[PBEsol] NbNi3, thin (0001)-oriented layer, ~13 Å thick, outermost Nb replaced by Ti: average nearest-neighbor distance = 2.491 angstrom, z_max − z_min of the atomic positions = 10.47 angstrom, shortest interatomic distance between a substituted site and the remainder of the film = 2.517 angstrom
[PBEsol] Co5Ni4Cu3 (space group Cm): a-axis length = 9.170 angstrom, lattice parameter b = 2.458 angstrom, c lattice constant = 11.71 angstrom, volumetric mass density = 9.383 g/cm³, average nearest-neighbor distance = 2.427 angstrom, β (conventional cell) = 105.1 deg
[PBEsol0] tetragonal KCuSi2 (space group P4/mmm, #123): calculated band gap = 1.47 eV
[r2SCAN] tetragonal ScHf4N4 (space group I4/m, #87), neutral vacancy on the nitrogen sublattice, 36 atoms per supercell: near-Fermi-level density of states (DOS, window half-width ≈ 0.4 eV) = 0.366 states/eV per atom
[HSE06] monoclinic Ru2Co3Ni2 (space group Cm, #8): near-Fermi-level density of states (DOS, window half-width ≈ 0.4 eV) = 0.400 states/eV per atom, electron spin polarization in an energy window around E_F = -27.28 %, largest atomic spin magnetic moment = 2.268 μ_B
[PBEsol] tetragonal MgWRh6 (space group P4/mmm, #123), neutral carbon interstitial, 32 atoms per supercell: near-Fermi-level density of states (DOS, window half-width ≈ 0.4 eV) = 0.721 states/eV per atom
[r²SCAN+SOC] orthorhombic MoRh2 (space group Cmcm, #63), neutral vacancy on the rhodium sublattice (next to 4 Mo and 8 Rh), 36-atom simulation cell, Rh-rich chemical potentials (remark: doubtful: it includes the strain energy of another functional's geometry): defect formation enthalpy ΔH_f = 2.43 eV
[PBEsol] trigonal MgLaPd2Ge2 (space group P-3m1, #164), (10-10) surface, 15.0 Å thick layer: surface energy = 1.55 J/m2